Calculated properties

We ran AM05 on Ga$_2$AgPt$_2$ [P$\bar{3}$m1] and found that its average volume per atom is 17 A^3/atom.
We ran r²SCAN on HgLi$_2$SiTe$_4$ [I$\bar{4}$2m] (remark: without LO-TO splitting) and found that its highest phonon wavenumber at q = 0 (without LO–TO splitting) is 374 cm-1.
We ran GGA-PBEsol on BiAuSr$_2$O$_6$ [C2/m] (+1.6% biaxial strain parallel to (010)) and found that its calculated bandgap energy is 1.3 eV.
When AlTi [Fd$\bar{3}$m] is calculated with LDA, the magnetic moment per atom is 0.0 μB/atom.
We ran HSE on PtDySi$_3$ [I4mm] and found that its calculated bandgap energy is 0.0 eV.
We ran LDA on VRhSn [F-43m] (on the lattice of TaRhSn) and found that its calculated bandgap energy is 0.3 eV.
We ran GFN1-xTB (tight binding) on ordered Sn$_{0.25}$Ge$_{1.75}$C [P3m1] and found that its average volume per atom is 16 A^3/atom.
We ran vdW-DF3-opt2 on NiNbMo [Ima2] and found that its average volume per atom is 15 A^3/atom.
We ran r²SCAN on Pd$_2$GaMg [Fm$\bar{3}$m] and found that its calculated bandgap energy is 0.0 eV.
We ran GGA-PBEsol on Al$_3$PdZr$_3$Ge$_2$ [P$\bar{6}$2m] and found that its lowest optical-branch frequency at the BZ center (negative for an imaginary mode) is 84.60 cm-1.
When HfPt3Zr4N2 [Fmmm] is calculated with HSE, the E$_{form}$ is -0.5 eV/atom.
When CGeSi3 [R3m] is calculated with GGA-PBEsol, the average volume per atom is 16 A^3/atom.